DFT results

| formula | symmetry | system | theory | result |
|---|---|---|---|---|
| In2GaP2As | Imm2 | (010) surface, 8.2 Å film | PBE0@PBE | computed bandgap energy 2.36 eV |
| rutile-type ZrO2 | P42/mnm | neutral N interstitial, 24-atom cell | PBEsol | net spin magnetisation per cell 1 μB; maximum atom-resolved spin moment 0.313 μB |
| MoWS4 | C2/m | - | PBE+D3(BJ) | average interlayer distance d 6.049 Å |
| Na2Se3 | Cmc21, No. 36 | - | r2SCAN | ρ_calc 3.815 g/cc; mean nearest-neighbour distance 2.661 Å; length of lattice vector a 7.391 Å; unit-cell edge length b 9.488 Å; lattice parameter c 7.023 Å; mean nearest-neighbour (NN) separation for selenium 2.406 Å |